{"formula": "cubic SiC", "sg": "F-43m", "case": "C-site O at a perfect (undissociated) screw dislocation, Burgers vector 1/2⟨110⟩, line along ⟨110⟩, core structure: glide set, reconstructed with a double period, one defect per 12.3 Å of line", "xc": "HSE06 on r²SCAN geometries", "remark": "the same calculation in r2SCAN missed its lab check in Si", "binding energy to the dislocation (positive if they attract, charge +2) [eV]": 1.87, "binding energy to the dislocation (positive if they attract, charge +1) [eV]": 2.64, "binding energy to the dislocation (positive if they attract, charge 0) [eV]": 3.23}
{"formula": "cubic GaAs", "sg": "F-43m", "case": "selenium on the arsenic sublattice at the As-core 90° Shockley partial dislocation, Burgers vector 1/6⟨112⟩, line along ⟨110⟩, glide plane (111), core structure: glide set, with the double-period reconstruction, one defect per 16.0 Å of line", "xc": "HSE06 on r²SCAN geometries", "remark": "the same calculation in r2SCAN missed its lab check in Si; includes the potential of a charged line, which depends on the cell", "binding energy to the dislocation (positive if they attract, Fermi level 0.25 eV above the valence band) [eV]": -0.10, "binding energy to the dislocation (positive if they attract, Fermi level 1.11 eV above the valence band) [eV]": 1.75}
{"formula": "cubic Pt", "sg": "Fm-3m", "case": "Pt-site Zr impurity at the 60° dislocation (b = 1/2⟨110⟩), dislocation with b = 1/2⟨110⟩ lying along ⟨110⟩ in the (111) slip plane, defect–image distance 8.3 Å along the line", "xc": "RPBE on PBEsol geometries", "remark": "the same calculation in r2SCAN missed its lab check in other metals", "binding energy to the dislocation (positive if they attract) [eV]": 0.23}
{"formula": "hexagonal ZnO", "sg": "P63mc", "case": "H_i at the ⟨c⟩ screw threading dislocation core, pure screw, b = [0001] along its own line, minimum-energy core found, single defect in a cell 10.4 Å long along the line", "xc": "DFT-r2SCAN", "remark": "this method missed its lab check in Si", "binding energy to the dislocation (positive if they attract, Fermi level 0.1 eV above the valence band) [eV]": 1.58, "binding energy to the dislocation (positive if they attract, Fermi level 1.17 eV above the valence band) [eV]": 1.58}